Crystal, Symmetry, System, Theory, Remark, Result, observed
CaSr5 (010), "Pmmn, orthorhombic", 6.2 Å slab, rev-vdW-DF2, -, calculated band gap 0.0 eV, -
Zr3HfC2, "P-3m1, trigonal", "substitutional silicon impurity at the carbon site (Si_C) (next to 6 Zr), 1/12 substitution", PET-OMAD-S (machine-learned potential), -, substitution energy 1.9 eV, -
B19 TiPd, Pmma, -, hybrid DFT (HSE06), -, density of states within about 0.2 eV of the Fermi level 0.780 states/eV per atom; mean Fermi velocity 4.196 10⁵ m/s, -
Sc5Sn3, P63/mcm, "Ge substituting for Sn, 1 in 12", DFT (PBEsol), -, density of states within about 0.4 eV of the Fermi level 0.761 states/eV per atom, -
In6GaSn2, C2/m, -, DFT-LDA, doubtful, density of states within about 0.2 eV of the Fermi level 0.415 states/eV per atom, -
Mg2Pd6B, Fm-3m, -, hybrid DFT (HSE06), doubtful: it includes the strain energy of another functional's geometry, formation energy -0.8 eV per atom, -
hexagonal yttrium disilicide, -, "substitutional iridium impurity at the silicon site (Ir_Si), x_Ir = 6.25%", hybrid DFT (HSE06), -, density of states within about 0.4 eV of the Fermi level 0.348 states/eV per atom, -
B1 yttrium nitride, -, "substitutional vanadium impurity at the yttrium site, 1/16 substitution", r²SCAN+D3(BJ), -, calculated widest gap near the Fermi level 0.848 eV; calculated gap between filled and empty levels 0.000 eV, undoped YN (Fm-3m): band gap = 1.5 eV
GaCuLaCa (110), "F-43m, cubic", 10.2 Å slab, DFT (PBEsol), -, density of states within about 0.2 eV of the Fermi level 0.636 states/eV per atom, -
Zn2PdY3, "P4/mmm, tetragonal", "neutral nitrogen interstitial (N_i), cell size N_atoms = 24", MS-PBEl, -, density of states within about 0.4 eV of the Fermi level 0.608 states/eV per atom, -
Ga2AgPd6, "Fmmm, orthorhombic", -, DFT (r2SCAN), -, elastic Debye temperature 276.6 K, -
HfNAt, "Pmmn, orthorhombic", "2D sheet, 2L", sX-LDA, -, calculated smallest direct gap 1.558 eV, -
CuZr4Mg, "P4/mmm, tetragonal", "neutral antisite zirconium on the copper sublattice (Zr_Cu), 24-atom host supercell, chemical potentials taken from the elemental phases", r²SCAN-L, doubtful: it includes the strain energy of another functional's geometry, formation energy 1.7 eV, -
Sc2La3Ge3, "P63/mcm, hexagonal", "neutral nitrogen interstitial (N_i), cell size N_atoms = 32", HISS, -, density of states within about 0.4 eV of the Fermi level 0.636 states/eV per atom, -
In3ScSi4O14, "R-3m, rhombohedral", -, DFT (PBEsol), -, transverse speed of sound in a polycrystal 4.455 km/s; elastic Debye temperature 699.5 K, -
CdI2-type SiS2, P-3m1, "Nb substituting for Si, 1 in 9", vdW-DF-cx, doubtful: it includes the strain energy of another functional's geometry, substitution energy -0.2 eV, -